Relaxed structures from a DFT study of the gas-phase addition WOF4 + H2S → W(OH)(SH)F4

They can include metastable forms and fragments. Learned potentials proposed many of the starting structures.

A free molecule (4 F, 2 H, 1 O, 1 S and 1 W atoms, singlet), relaxed in ωB97X-D3(BJ):
9
pbc="F F F"
W -0.173 -0.378 -0.174
F 1.331 -1.428 0.091
F -1.025 -2.012 -0.496
F -1.812 0.353 -0.635
F 0.366 -0.144 -1.925
O -0.506 -0.24 1.613
H -0.416 0.25 2.436
S 0.912 1.69 0.174
H 1.323 1.909 -1.084
